DFT results

r2SCAN+D3(BJ) predicts that CuMgCa (space group P4/nmm, no. 129) has a DOS near EF (about ±0.2 eV) of 0.566 states/eV per atom. BEEF-vdW predicts that the (001) surface plane of Zn4Au2Zr3 (space group C2/m, no. 12) (21.0 Å film) has a DOS near EF (about ±0.2 eV) of 0.730 states/eV per atom. r2SCAN+SOC predicts that the (010) surface plane of AlInSr3Si2 (space group Imm2, no. 44) (7.2 Å film) (remark: doubtful) has a DOS near EF (about ±0.2 eV) of 0.565 states/eV per atom. hybrid DFT (HSE06) gives the (100) surface plane of InZrSc2 (space group I4/mmm, no. 139) (6.6 Å film) a DOS near EF (about ±0.2 eV) of 1.084 states/eV per atom. HISS gives the (100) surface plane of Fe2YGe2 (space group I4/mmm, no. 139) (5.9 Å film) a DOS near EF (about ±0.2 eV) of 0.338 states/eV per atom, a spin polarization P close to the Fermi level of 22.77 % and a maximum local spin moment of 2.892 μ_B. BEEF-vdW gives the (100) surface plane of Hf4Se (space group I-42d, no. 122) (16.5 Å film) a DOS near EF (about ±0.2 eV) of 0.682 states/eV per atom. DFT (r2SCAN) gives the (10-10) surface plane of Zn6HfSc2 (space group P6/mmm, no. 191) (12.9 Å film) a DOS near EF (about ±0.2 eV) of 0.822 states/eV per atom. DFT (r2SCAN) predicts that the (001) surface plane of Ga12Mg (space group Im-3, no. 204) (3.9 Å film) (remark: doubtful) has a DOS near EF (about ±0.2 eV) of 0.418 states/eV per atom.